Crystal, System, Method, Remark, Mean bond distance of the stretching bonds [Å]
amorphous SiO₂ with 4.1 OH/nm², "band of the symmetric Si-Cl stretch of Cl bonded to Si (one mode per cell) at the reacting site after the step O-H* + SiHCl3 → O-SiHCl2* + HCl, 1.5 nm² supercell", rev-vdW-DF2, "one small patch, and a learned potential made the glass; the product may have lower forms", 2.067